Zr4Ag3 intermetallic (I4/mmm, No. 139)
functional: r²SCAN
unscreened plasma energy of free electrons: 3.51 eV
least unscreened plasma energy over polarisations: 2.78 eV
lowest plasmon: 12.31 eV
sunlight absorbed by an opaque piece: 41 %
daylight through a 10 nm film: 18 %
width of hyperbolic range: 0.00 eV